First-principles data

MACE-MPA-0 (machine-learned potential) run on TaTi2Co9 (space group P-3m1) (remark: doubtful: the cell and its end members may not have kept one structure) finished: enthalpy of mixing ΔH_mix from the Pm-3m end members TiCo3 and TaCo3 = -2.423 meV/atom